First-principles data

crystal & symmetry & system & functional & r_min(Li–N), charge state q = +1 [Å] \\
\hline
GaAl7N8 & Cm & interstitial Li, an ordered alloy & DFT-r2SCAN & 1.93 \\